Computed values

r2SCAN gives Ba<sub>2</sub>Ag<sub>2</sub>CoO<sub>2</sub>Se<sub>2</sub> in I4/mmm a number of electrons in occupied 2p states per O atom of 5.3, an occupied O 2p band center relative to the valence band maximum of -2.60 eV, a number of electrons in occupied 4p states per Se atom of 5.1 and an occupied Se 4p band center relative to the valence band maximum of -2.33 eV.
r2SCAN gives Hf<sub>4</sub>GeC<sub>2</sub>Bi in P-6m2 a number of electrons in occupied 5d states per Hf atom of 3.0, a number of electrons in occupied 4s states per Ge atom of 1.4, a DOS-weighted average of E − E<sub>F</sub> over occupied Ge 4s states of -8.76 eV, a number of electrons in occupied 4p states per Ge atom of 2.9, a DOS-weighted average of E − E<sub>F</sub> over occupied Ge 4p states of -2.87 eV and a number of electrons in occupied 2p states per C atom of 3.3.
r2SCAN gives Ta<sub>4</sub>Nb<sub>3</sub>V in P4/mmm a number of electrons in occupied 5d states per Ta atom of 4.0, a DOS-weighted average of E − E<sub>F</sub> over occupied Ta 5d states of -1.74 eV, a number of electrons in occupied 4d states per Nb atom of 4.3, a DOS-weighted average of E − E<sub>F</sub> over occupied Nb 4d states of -1.73 eV, a number of electrons in occupied 3d states per V atom of 3.8 and a DOS-weighted average of E − E<sub>F</sub> over occupied V 3d states of -1.57 eV.
r2SCAN gives Ba<sub>2</sub>InSn in P2<sub>1</sub>/m a number of electrons in occupied 5p states per Ba atom of 6.0, an occupied Ba 5p band center relative to the valence band maximum of -14.02 eV, a number of electrons in occupied 5s states per In atom of 1.5, an occupied In 5s band center relative to the valence band maximum of -4.93 eV, a number of electrons in occupied 5p states per In atom of 2.7 and an occupied In 5p band center relative to the valence band maximum of -1.32 eV.